Relaxed structures from a DFT study of these cases:
- C on O's site with added H near the interface of amorphous HfO2 on amorphous InGa3Zn2O8
- C on O's site near the interface of amorphous HfO2 on amorphous InGa3Zn2O8

They can include metastable forms and reference structures, such as a clean host or a free molecule. Learned potentials proposed many of the starting structures, and made any amorphous part.

A periodic cell (CGa30HHf40In10O159Zn20, charge +3), relaxed in HSE06:
261
Lattice="11 0 0 0 11 0 0 0 25.96" pbc="T T T"
O 6.328 8.4 0.006
Ga 0.861 4.936 0.176
O 0.568 1.402 0.453
Ga 1.815 9.364 0.574
O 4.403 10.945 0.644
O 4.518 5.758 0.755
O 0.585 8.028 0.811
Zn 4.818 1.86 0.939
O 3.453 8.469 0.924
In 9.655 2.447 1.035
O 10.259 5.877 0.955
O 7.715 9.957 1.354
O 1.814 5.603 1.663
O 7.203 5.858 1.713
Zn 7.284 0.836 1.776
Zn 7.117 7.961 1.782
In 9.772 9.836 1.892
O 0.978 10.36 1.945
Zn 5.711 4.569 2.043
O 3.158 1.954 2.057
Ga 4.544 9.775 2.103
Ga 1.373 1.314 2.161
O 6.203 2.615 2.169
Zn 2.652 3.836 2.241
Ga 0.461 6.824 2.3
In 3.451 6.809 2.423
O 9.092 7.816 2.376
O 9.354 0.887 2.484
O 0.784 3.131 2.549
O 8.894 3.691 2.53
Ga 8.912 5.566 2.533
O 5.276 8.092 2.83
O 5.782 0.055 3.03
O 1.666 7.883 3.226
O 4.093 4.749 3.259
O 3.336 10.208 3.433
Zn 4.074 1.066 3.627
Zn 7.535 2.896 3.644
O 10.576 5.788 3.565
Ga 1.516 9.719 3.706
Ga 0.258 4.131 4.009
O 1.136 0.759 4.055
O 10.224 9.668 4.112
O 8.149 6.045 4.273
In 10.039 0.826 4.511
In 9.017 7.928 4.52
Ga 6.7 10.627 4.536
O 3.614 6.871 4.662
Ga 5.487 7.827 4.681
O 7.091 8.871 4.745
O 7.964 0.982 4.945
O 10.222 2.976 5.037
Ga 3.51 4.993 5.009
O 3.649 2.106 5.139
O 1.698 4.646 5.105
O 6.634 3.579 5.165
Ga 7.257 5.219 5.603
O 1.632 9.382 5.567
O 5.895 6.41 5.76
Ga 2.729 7.985 5.828
In 1.935 1.286 5.936
O 5.822 0.187 6.058
Zn 5.058 2.881 6.153
O 4.5 8.663 6.245
O 9.693 7.825 6.511
Zn 10.925 9.322 6.478
O 10.796 0.355 6.554
Ga 7.419 1.126 6.751
Ga 10.34 3.279 6.833
O 3.944 4.502 6.756
Zn 1.53 5.166 7.039
O 1.071 2.687 7.23
O 2.003 7.098 7.246
Ga 4.663 10.282 7.151
O 3.008 0.109 7.335
O 8.076 5.192 7.276
O 10.656 4.978 7.427
Zn 5.398 7.205 7.404
O 6.258 2.269 7.599
O 9.009 2.257 7.648
Ga 9.479 6.392 7.642
O 8.272 10.687 7.653
Ga 9.882 0.491 8.194
O 7.063 7.573 8.426
Ga 7.433 9.345 8.618
O 0.213 9.778 8.599
In 7.562 3.684 8.653
Ga 4.03 4.56 8.668
O 5.729 10.118 8.672
Ga 2.032 10.317 8.7
O 4.353 6.615 8.913
Zn 1.677 2.426 8.958
Ga 2.588 7.226 9.013
O 3.667 2.734 9.108
O 3.296 9.066 9.088
Zn 5.436 1.56 9.222
O 2.233 5.211 9.168
O 5.775 4.562 9.259
O 9.855 6.993 9.393
O 1.878 0.641 9.928
O 9.845 0.889 10.027
In 6.24 6.452 10.007
Ga 10.638 8.618 9.983
O 8.684 9.343 10.066
O 7.105 2.256 10.156
O 1.329 7.683 10.319
Ga 4.526 9.714 10.424
O 8.113 4.914 10.464
O 4.708 0.523 10.636
O 1.006 2.952 10.726
Ga 1.652 4.703 10.87
Ga 8.28 1.151 10.963
Ga 9.454 6.077 10.977
Zn 0.437 0.378 11.129
In 3.288 1.967 11.101
O 5.976 8.647 11.067
O 3.312 4.111 11.516
O 0.018 5.225 11.615
Ga 7.635 9.303 11.553
O 0.149 9.428 11.743
Zn 7.264 3.672 11.765
O 5.643 6.149 11.916
O 3.397 9.213 11.9
Ga 1.782 8.277 12.076
O 7.44 10.992 12.168
O 8.56 2.252 12.431
In 10.535 2.976 12.358
Ga 4.625 4.79 12.523
C 8.895 6.991 12.711
O 7.973 8.056 12.845
O 3.201 1.171 12.95
O 2.032 6.582 12.871
O 0.309 1.08 12.95
Zn 5.843 7.708 12.961
O 5.883 3.553 13.064
H 8.426 6.158 13.249
O 10.104 7.325 13.37
Zn 10.462 10.291 13.442
O 1.234 3.656 13.523
Zn 3.349 10.284 13.505
O 9.689 4.312 13.759
Hf 0.356 5.521 13.81
Hf 7.371 0.969 14.117
O 2.127 8.732 14.179
Hf 1.952 1.938 14.281
O 4.242 5.311 14.265
O 5.024 7.989 14.63
O 8.858 10.789 14.556
Hf 3.148 6.998 14.672
O 5.765 1.918 15.097
Hf 5.308 3.852 15.23
Zn 9.701 7.832 15.208
O 0.174 10.354 15.214
O 6.181 10.526 15.152
O 2.958 0.054 15.313
O 8.585 2.191 15.3
O 1.684 5.729 15.315
O 3.205 2.929 15.543
O 7.064 4.913 15.563
O 10.155 5.899 15.629
Hf 8.94 4.197 15.702
O 0.723 1.809 15.889
Hf 9.952 0.801 16.082
O 8.079 8.082 16.146
Hf 1.628 9.463 16.172
Hf 4.719 0.595 16.323
Hf 6.155 8.741 16.262
O 2.716 7.669 16.591
O 10.989 8.084 16.73
O 0.027 4.018 16.987
Hf 0.689 6.135 17.079
Hf 1.885 2.981 17.239
O 5.323 3.985 17.227
O 4.632 9.701 17.201
O 5.49 7.158 17.443
O 9.832 10.399 17.569
O 8.462 4.341 17.658
O 5.995 1.099 17.788
O 3.524 1.772 17.893
O 9.608 1.863 17.856
Hf 6.776 5.529 17.869
O 2.135 10.167 17.913
O 2.181 4.854 18.026
Hf 8.892 8.577 17.981
O 7.143 9.554 18.108
Hf 3.692 8.053 18.421
O 1.079 1.797 18.699
O 8.139 6.82 18.737
Hf 5.274 2.789 18.909
Hf 10.092 3.654 18.853
O 10.76 5.763 18.883
O 1.711 7.562 19.049
Hf 10.21 0.504 19.244
Hf 2.709 0.494 19.387
Hf 6.57 0.057 19.473
O 6.138 4.688 19.54
O 3.892 6.413 19.628
O 10.096 8.373 19.608
O 6.995 2.106 19.872
Hf 1.808 5.651 19.942
O 3.651 9.447 19.953
O 4.682 0.98 20.082
O 8.513 10.779 20.147
O 8.86 4.498 20.202
O 0.851 10.713 20.179
O 0.738 3.951 20.335
O 9.913 2.101 20.479
O 4.152 3.459 20.463
Hf 9.452 6.443 20.458
Hf 0.856 8.736 20.577
O 6.271 9.858 21.121
O 2.36 1.615 21.184
Hf 4.75 5.337 21.214
Hf 7.634 3.338 21.337
O 0.404 6.758 21.31
O 8.117 7.693 21.365
Hf 0.582 2.375 21.577
O 2.696 5.645 21.75
Hf 4.439 9.074 21.865
Hf 8.218 9.631 21.902
O 5.34 7.214 22.015
O 2.341 8.457 22.042
O 10.352 9.478 22.005
Hf 4.201 2.037 22.06
O 6.622 4.929 22.052
O 9.115 5.64 22.424
O 6.224 2.191 22.518
O 4.191 10.981 22.54
O 4.224 4.003 22.924
O 8.699 2.855 22.982
Hf 7.272 6.688 22.962
Hf 1.687 6.813 23.091
O 0.503 3.521 23.196
O 0.456 0.991 23.288
O 8.75 10.787 23.547
O 7.332 8.696 23.561
Hf 10.741 10.198 23.818
Hf 9.653 4.425 23.931
O 0.417 8.25 24.007
O 4.283 8.93 24.024
O 3.187 1.751 24.086
Hf 7.11 2.202 24.406
O 3.138 6.372 24.418
O 0.343 5.834 24.504
O 5.823 5.976 24.502
O 6.095 0.319 24.638
Hf 3.945 10.871 24.567
Hf 1.281 2.222 24.727
O 8.57 6.46 24.696
Hf 4.159 4.508 24.805
O 1.92 10.359 25.011
O 8.089 3.867 25.168
Hf 7.534 10 25.192
O 5.452 3.033 25.408
Hf 10.221 7.395 25.4
Hf 4.673 7.483 25.373
O 9.644 9.421 25.547
O 10.705 3.546 25.575
O 2.362 3.853 25.596
Zn 7.247 5.466 25.813
O 8.175 1.236 25.91

A periodic cell (CGa30HHf40In10O159Zn20, charge +2, net moment 1 μB), relaxed in HSE06:
261
Lattice="11 0 0 0 11 0 0 0 25.96" pbc="T T T"
Ga 0.898 4.853 0.177
O 0.669 1.34 0.379
Ga 1.823 9.373 0.565
O 4.537 5.757 0.73
O 4.304 10.997 0.654
O 10.311 5.852 0.927
O 0.509 8.107 0.859
O 3.461 8.474 0.902
Zn 4.792 1.894 1.001
In 9.778 2.45 1.099
O 7.753 9.968 1.293
Zn 7.328 0.853 1.703
O 1.851 5.521 1.661
O 7.201 5.863 1.71
Zn 7.097 7.978 1.773
In 9.812 9.801 1.839
O 1.064 10.382 1.959
Ga 1.423 1.298 2.136
O 6.247 2.631 2.141
Zn 5.724 4.587 2.085
Ga 4.511 9.788 2.092
O 3.171 2.034 2.185
Ga 0.534 6.782 2.267
O 0.611 3.032 2.379
In 3.484 6.777 2.438
O 9.027 7.781 2.364
O 9.371 0.866 2.465
O 8.939 3.747 2.549
Ga 8.91 5.638 2.542
Zn 2.634 3.85 2.699
O 5.23 8.091 2.854
O 5.79 0.06 2.961
O 1.744 7.864 3.143
O 4.234 4.925 3.37
O 10.61 5.806 3.541
O 3.365 10.18 3.489
Zn 7.579 2.889 3.613
Zn 4.069 1.026 3.704
Ga 1.536 9.669 3.732
Ga 0.151 4.072 3.861
O 10.275 9.651 3.996
O 1.167 0.764 4.084
O 8.21 6.057 4.316
In 10.075 0.793 4.499
In 9.03 7.975 4.509
Ga 6.739 10.661 4.458
O 1.884 4.282 4.561
Ga 5.43 7.893 4.707
O 7.078 8.902 4.705
O 8.001 0.996 4.911
O 3.479 6.92 4.879
O 10.235 2.972 5.018
O 6.631 3.577 5.101
Ga 3.441 5.078 5.141
O 3.688 2.005 5.257
Ga 7.217 5.214 5.555
O 1.586 9.308 5.585
O 5.897 6.457 5.712
O 5.833 0.264 5.95
In 1.895 1.327 5.983
Zn 5.055 2.967 6.135
Ga 2.743 8.041 6.107
O 4.549 8.714 6.346
O 9.677 7.926 6.489
O 10.774 0.353 6.576
Ga 7.382 1.178 6.708
Zn 10.977 9.345 6.667
Ga 10.413 3.429 6.776
O 4.053 4.577 6.832
Ga 4.694 10.418 7.079
O 1.04 2.713 7.272
O 7.909 5.211 7.295
O 10.492 5.171 7.306
O 2.991 0.061 7.362
Zn 5.593 7.225 7.405
O 6.269 2.372 7.568
O 9.048 2.377 7.558
Ga 9.094 6.621 7.642
O 2.033 7.417 7.687
O 8.219 10.808 7.702
Ga 9.816 0.68 8.156
Zn 0.967 5.848 8.163
O 7.329 7.638 8.263
O 5.702 10.42 8.617
In 7.666 3.636 8.676
Ga 7.378 9.449 8.733
O 0.388 9.76 8.655
Ga 4.178 4.702 8.753
Ga 2.146 10.361 8.844
O 4.514 6.672 8.916
Zn 1.753 2.641 8.977
Zn 5.369 1.664 9.18
O 3.72 2.937 9.177
O 10.048 6.91 9.299
Ga 2.806 7.421 9.43
O 5.989 4.643 9.605
O 2.34 5.483 9.551
O 3.394 9.21 9.561
O 1.884 0.787 9.934
O 9.829 1.004 9.991
Ga 10.678 8.656 9.987
O 8.877 9.365 9.964
O 7.136 2.064 10.056
In 6.288 6.657 10.194
O 6.332 8.825 10.447
O 8.78 4.214 10.529
O 1.319 7.81 10.624
Ga 4.823 9.988 10.554
O 1.063 3.177 10.692
O 4.74 0.801 10.765
Ga 9.442 5.954 10.815
Ga 8.256 0.959 10.995
Zn 0.417 0.377 11.065
In 3.165 2.017 11.252
Ga 1.771 4.846 11.28
Zn 7.106 3.455 11.52
Ga 7.921 8.964 11.513
O 10.958 5.349 11.697
O 3.386 4.025 11.774
O 10.954 9.531 11.828
In 10.238 3.132 11.931
O 5.03 6.573 11.875
C 8.19 7.063 11.966
O 7.614 10.649 12.162
O 4.513 9.579 12.337
O 8.208 2.067 12.514
Ga 1.086 8.025 12.507
Ga 4.641 4.975 12.623
O 10.797 1.226 12.671
O 2.546 0.987 12.921
O 2.086 6.287 12.871
O 6.098 3.942 13.013
Zn 5.312 8.056 13.017
O 7.928 6.555 13.13
O 0.953 3.593 13.339
H 8.648 4.947 13.447
Zn 10.214 10.456 13.392
O 10.649 7.37 13.538
Zn 3.297 10.312 13.56
O 9.381 4.332 13.667
Hf 0.316 5.445 13.87
Hf 7.197 0.859 14.045
O 2.107 8.629 14.015
Hf 1.249 1.811 14.221
O 4.31 5.196 14.474
O 8.726 10.672 14.612
Hf 3.146 6.894 14.731
Zn 9.104 7.222 14.715
O 5.439 1.881 14.822
O 4.972 7.87 14.865
Hf 5.731 3.89 15.12
O 0.385 10.917 15.095
O 6.089 10.476 15.213
O 10.559 2.355 15.314
O 8.039 2.079 15.412
O 1.679 5.641 15.37
O 3.091 10.65 15.47
O 2.457 2.542 15.611
O 7.331 4.93 15.647
O 10.143 5.707 15.644
Hf 9.185 3.862 15.895
Hf 9.642 0.778 16.064
O 8.035 7.94 16.058
Hf 1.48 9.487 16.175
Hf 4.681 0.597 16.291
Hf 6.177 8.735 16.384
O 2.659 7.706 16.564
O 10.946 8.017 16.692
O 5.382 3.925 17.099
O 0.109 3.957 17.135
Hf 0.714 6.149 17.104
Hf 1.973 3.053 17.41
O 5.505 7.156 17.541
O 4.787 9.752 17.53
O 10.107 10.329 17.46
O 6.078 1.136 17.673
O 8.517 4.234 17.735
Hf 6.866 5.533 17.799
Hf 9.121 8.461 17.788
O 3.591 1.781 17.902
O 9.514 1.814 17.85
O 7.419 9.601 17.937
O 2.136 10.023 17.909
O 2.294 4.963 18.023
Hf 3.66 8.079 18.412
O 1.075 1.616 18.526
O 8.255 6.79 18.647
Hf 5.359 2.771 18.839
Hf 10.112 3.599 18.944
O 10.789 5.72 18.913
O 1.686 7.526 19.016
Hf 10.257 0.419 19.178
Hf 6.61 10.998 19.322
Hf 2.777 0.406 19.356
O 6.181 4.685 19.452
O 10.145 8.383 19.556
O 3.878 6.457 19.68
O 7.032 2.067 19.838
O 4.747 0.913 19.998
Hf 1.828 5.646 19.956
O 3.482 9.425 20.018
O 8.535 10.781 20.099
O 0.885 3.822 20.21
O 0.878 10.72 20.205
O 8.934 4.484 20.302
O 10.004 2.037 20.43
O 4.25 3.421 20.433
Hf 9.48 6.463 20.459
Hf 0.928 8.732 20.568
O 6.264 9.779 20.957
O 2.448 1.563 21.093
Hf 4.771 5.322 21.193
Hf 7.613 3.298 21.326
O 0.43 6.738 21.29
O 8.11 7.676 21.322
Hf 0.655 2.263 21.534
O 2.706 5.581 21.762
Hf 8.213 9.619 21.821
Hf 4.465 9.046 21.862
Hf 4.263 2.006 22.027
O 6.654 4.928 22.004
O 5.344 7.185 22.007
O 10.362 9.419 21.964
O 2.356 8.413 22.072
O 6.263 2.156 22.519
O 9.149 5.711 22.489
O 4.289 10.959 22.522
O 8.736 2.81 22.921
O 4.277 3.972 22.904
Hf 7.272 6.697 22.968
O 0.526 3.469 23.099
Hf 1.695 6.769 23.097
O 0.5 0.932 23.219
O 7.234 8.734 23.464
O 8.762 10.743 23.488
Hf 10.756 10.148 23.777
Hf 9.712 4.356 23.85
O 3.209 1.706 24.006
O 0.436 8.209 23.996
O 4.299 8.919 24.005
Hf 7.131 2.223 24.428
O 3.147 6.362 24.412
O 0.347 5.786 24.49
O 5.828 5.979 24.474
Hf 3.968 10.854 24.559
O 6.123 0.317 24.694
Hf 1.315 2.183 24.674
O 8.496 6.665 24.745
Hf 4.184 4.494 24.79
O 8.068 3.967 25.018
O 1.944 10.306 24.959
Hf 7.555 9.958 25.134
O 5.453 3.014 25.41
Hf 10.241 7.355 25.39
Hf 4.669 7.468 25.371
O 10.712 3.494 25.517
O 2.366 3.828 25.462
O 9.662 9.42 25.495
Zn 7.268 5.514 25.808
O 8.252 1.327 25.889
O 6.312 8.415 25.957

A periodic cell (CGa30HHf40In10O159Zn20, charge +2, net moment 1 μB), relaxed in HSE06:
261
Lattice="11 0 0 0 11 0 0 0 25.96" pbc="T T T"
O 6.278 8.412 0.001
Ga 0.86 4.858 0.18
O 0.624 1.339 0.393
Ga 1.795 9.373 0.565
O 4.506 5.755 0.729
O 4.286 10.993 0.664
O 10.271 5.86 0.942
O 0.472 8.113 0.858
O 3.431 8.468 0.907
Zn 4.761 1.894 0.993
In 9.742 2.438 1.097
O 7.72 9.964 1.299
Zn 7.29 0.847 1.7
O 1.816 5.522 1.665
O 7.176 5.857 1.709
Zn 7.074 7.972 1.768
In 9.782 9.799 1.838
O 1.036 10.38 1.965
Ga 1.396 1.294 2.138
O 6.219 2.622 2.143
Zn 5.697 4.58 2.071
Ga 4.487 9.778 2.091
O 3.144 2.025 2.186
Ga 0.502 6.786 2.268
O 0.588 3.026 2.394
In 3.457 6.767 2.433
O 9.004 7.786 2.365
O 9.344 0.857 2.472
Ga 8.893 5.632 2.526
O 8.922 3.74 2.555
Zn 2.594 3.843 2.687
O 5.211 8.079 2.848
O 5.77 0.05 2.976
O 1.719 7.859 3.146
O 4.206 4.899 3.356
O 3.345 10.17 3.49
Zn 7.553 2.89 3.6
O 10.59 5.805 3.552
Zn 4.05 1.018 3.695
Ga 1.517 9.663 3.73
Ga 0.126 4.069 3.869
O 10.262 9.639 4.008
O 1.155 0.757 4.095
O 8.191 6.05 4.303
In 10.068 0.784 4.496
In 9.021 7.959 4.51
Ga 6.73 10.643 4.46
O 1.86 4.26 4.575
Ga 5.426 7.87 4.689
O 7.068 8.883 4.711
O 8.006 0.957 4.935
O 3.465 6.889 4.859
O 10.214 2.963 5.029
O 6.626 3.557 5.106
Ga 3.43 5.046 5.125
O 3.688 1.978 5.268
Ga 7.216 5.197 5.545
O 1.579 9.292 5.585
O 5.886 6.431 5.698
O 5.843 0.237 5.968
In 1.893 1.314 5.994
Zn 5.06 2.939 6.138
Ga 2.729 8.012 6.08
O 4.533 8.687 6.317
O 9.665 7.904 6.504
O 10.783 0.336 6.58
Ga 7.402 1.131 6.725
Zn 10.97 9.323 6.654
Ga 10.398 3.395 6.787
O 4.038 4.551 6.821
Ga 4.689 10.381 7.067
O 1.032 2.697 7.295
O 10.514 5.138 7.327
O 7.944 5.176 7.267
O 2.992 0.033 7.365
Zn 5.574 7.215 7.375
O 6.289 2.336 7.569
O 9.053 2.332 7.584
Ga 9.137 6.568 7.648
O 2.026 7.373 7.662
O 8.241 10.767 7.747
Zn 1.053 5.745 8.107
Ga 9.85 0.64 8.172
O 7.322 7.572 8.275
O 5.709 10.303 8.592
In 7.665 3.628 8.669
Ga 4.163 4.668 8.738
Ga 7.395 9.384 8.717
O 0.378 9.748 8.654
Ga 2.144 10.347 8.848
O 4.498 6.673 8.884
Zn 1.721 2.635 9.011
O 3.715 2.889 9.136
Zn 5.387 1.642 9.152
O 10.02 6.896 9.339
Ga 2.796 7.388 9.405
O 5.967 4.642 9.534
O 2.361 5.434 9.549
O 3.374 9.177 9.571
O 1.885 0.772 9.937
O 9.849 0.958 10.012
Ga 10.709 8.634 9.995
O 8.898 9.285 10.025
O 7.113 2.107 10.1
In 6.267 6.635 10.123
O 6.402 8.791 10.441
O 8.782 4.22 10.47
Ga 4.834 9.915 10.531
O 1.321 7.767 10.597
O 4.762 0.725 10.68
O 1.104 3.14 10.765
Ga 9.491 5.898 10.826
Ga 8.293 1.068 11.002
Zn 0.435 0.402 11.101
In 3.241 1.986 11.19
Ga 1.83 4.817 11.343
Ga 7.867 9.173 11.517
Zn 7.204 3.506 11.567
O 3.493 4.001 11.681
O 10.984 5.295 11.724
O 5.08 6.603 11.84
O 0.02 9.542 11.813
C 8.021 6.571 12.028
In 10.318 3.141 12.095
O 7.631 10.798 12.218
O 4.673 9.478 12.317
O 8.375 2.151 12.514
Ga 1.166 8.001 12.473
Ga 4.677 5.001 12.552
H 7.66 5.743 12.642
O 7.787 7.742 12.669
O 0.001 1.256 12.793
O 2.13 6.272 12.814
O 2.812 0.916 12.898
O 6.181 4.07 13.008
Zn 5.573 8.006 13.072
O 1.267 3.639 13.402
Zn 10.415 10.43 13.446
O 10.678 7.384 13.459
Zn 3.509 10.217 13.565
O 9.712 4.197 13.848
Hf 0.317 5.446 13.899
O 2.193 8.611 13.964
Hf 7.404 0.879 14.151
Hf 1.585 1.851 14.15
O 4.296 5.237 14.389
Hf 3.199 6.924 14.711
O 8.928 10.692 14.676
O 5.728 2.026 14.798
O 5.015 7.909 14.88
Zn 9.548 7.671 14.968
O 0.546 10.781 15.038
Hf 5.719 4.016 15.11
O 6.159 10.608 15.252
O 8.476 2.126 15.373
O 1.706 5.689 15.388
O 3.037 2.389 15.526
O 3.307 10.561 15.467
O 7.329 5.033 15.622
O 10.154 5.886 15.669
O 0.407 2.157 15.791
Hf 9.143 4.076 15.85
O 8.055 8.072 16.029
Hf 9.946 0.825 16.119
Hf 1.633 9.478 16.147
Hf 4.603 0.932 16.177
Hf 6.176 8.858 16.42
O 2.762 7.721 16.57
O 10.972 8.102 16.611
O 5.396 3.965 17.085
O 10.988 4.096 17.087
Hf 0.717 6.177 17.129
Hf 1.835 2.966 17.179
O 5.526 7.178 17.526
O 10.076 10.374 17.511
O 5.971 1.2 17.636
O 8.452 4.261 17.743
Hf 9.098 8.515 17.812
O 4.884 9.73 17.799
O 9.548 1.833 17.881
O 3.509 1.856 17.909
Hf 6.841 5.57 17.856
O 2.118 10.147 17.869
O 2.196 4.821 18.016
O 7.43 9.634 17.958
Hf 3.712 8.061 18.44
O 1.056 1.768 18.585
O 8.242 6.836 18.651
Hf 5.275 2.817 18.846
Hf 10.078 3.639 18.934
O 10.764 5.753 18.923
O 1.675 7.493 18.941
Hf 10.115 0.434 19.261
Hf 2.686 0.494 19.35
Hf 6.438 10.965 19.264
O 6.111 4.717 19.479
O 10.16 8.416 19.543
O 3.86 6.435 19.669
O 6.927 2.072 19.823
Hf 1.802 5.612 19.942
O 4.643 0.927 19.997
O 3.287 9.404 20.057
O 8.398 10.795 20.103
O 0.802 10.761 20.179
O 0.752 3.897 20.328
O 8.871 4.521 20.285
O 9.897 2.076 20.465
O 4.188 3.439 20.457
Hf 9.477 6.49 20.47
Hf 0.982 8.757 20.516
O 6.158 9.761 20.936
O 2.371 1.601 21.139
Hf 4.742 5.323 21.221
Hf 7.587 3.281 21.301
O 0.433 6.785 21.262
O 8.068 7.687 21.309
Hf 0.574 2.294 21.559
O 2.672 5.602 21.757
Hf 8.129 9.629 21.81
Hf 4.384 9.054 21.875
O 10.293 9.46 21.931
Hf 4.206 2.018 22.037
O 6.637 4.921 22.013
O 5.298 7.192 22.012
O 2.3 8.437 22.125
O 6.22 2.162 22.515
O 9.149 5.736 22.482
O 4.231 10.969 22.528
O 8.695 2.83 22.927
O 4.238 3.982 22.918
Hf 7.243 6.696 22.955
O 0.482 3.478 23.142
Hf 1.642 6.775 23.091
O 0.438 0.942 23.241
O 7.195 8.726 23.47
O 8.689 10.755 23.479
Hf 10.678 10.153 23.743
Hf 9.663 4.377 23.868
O 3.17 1.717 24.026
O 0.361 8.213 23.979
O 4.271 8.93 24.009
Hf 7.096 2.225 24.419
O 3.103 6.369 24.413
O 0.312 5.798 24.509
O 5.791 5.984 24.47
Hf 3.928 10.864 24.566
O 6.081 0.325 24.695
Hf 1.271 2.183 24.686
O 8.469 6.629 24.735
Hf 4.138 4.498 24.803
O 8.028 3.958 25.037
O 1.924 10.311 24.971
Hf 7.507 9.961 25.136
O 5.418 3.021 25.416
Hf 10.195 7.367 25.391
Hf 4.633 7.471 25.359
O 10.67 3.503 25.534
O 2.327 3.828 25.481
O 9.606 9.42 25.486
Zn 7.217 5.51 25.803
O 8.212 1.32 25.89
